First-principles data

Task: estimate the PET-MAD-S 1.6 (machine-learned potential) result for Zn$_4$S$_3$O (P6$_3$mc, hexagonal).
Answer: alloy formation enthalpy from the P63mc parent compounds ZnO and ZnS 51.31 meV/atom